Calculated properties

Q: What does PBEsol on HSE06 geometries give for Sc incorporated on the Si sublattice neighboring vanadium incorporated on the Si sublattice in 4H-silicon carbide (4H polytype, charge -1, spin 1/2, on the quasi-cubic site of Si and the quasi-cubic site of Si, about C1 symmetry, nucleus: Si with 4 C at 1.87 to 1.90 Å, 3.05 Å from the atom with the most spin, mean of 2 alike) (remark: the isotropic part lacks core polarization)?
A: The ²⁹Si isotropic hyperfine coupling constant is -42.0 MHz and the anisotropic ²⁹Si hyperfine constant b (A∥ = a + 2b) is -1.56 MHz.